DFT results

compound; symmetry; case; method; remark; result; lab value
silica (SiO₂); #182; -; DFT (r2SCAN); -; formation energy -3.01 eV per atom; SiO2 (α-quartz, P3121): formation enthalpy -911 kJ/mol (298 K)
PtRb₂O₂; #71; -; DFT (r2SCAN); -; hole mass (harmonic mean over directions) 1.557 m_e; -
SnNiAuIn; #156; +1.5% biaxial strain in (112̄0), no Poisson relaxation; DFT (r2SCAN); -; "mean distance to the nearest neighbour 2.652 Å; shortest distance from In to its first shell of neighbours 2.683 Å; longest distance from In to its first shell of neighbours 2.844 Å"; -
GaIn₃Te₂Se₂; #8; -; HSE06+D3(BJ); -; formation energy -0.46 eV per atom; -
HfPtPd2; I4/mmm; -; hybrid DFT (HSE06); -; "density of states within about 0.2 eV of the Fermi level 0.280 states/eV per atom; mean Fermi velocity 6.704 10⁵ m/s"; -
InAlZnTi₃; #139; -; r2SCAN+SOC; doubtful: it includes the strain energy of another functional's geometry; energy of mixing from Ti3ZnAl2 and Ti3ZnIn2 in the P4/mmm structure 12.72 meV/atom; -
VCu₂S₄; #111; +2.4% biaxial strain in (001), no Poisson relaxation; DFT-LDA; -; calculated band gap 0.00 eV; -
SnGeSe₄; #5; [100] axis strained uniaxially by -2%; PET-OMat-S (machine-learned potential); without LO-TO splitting; highest zone-center phonon 270 cm⁻¹; -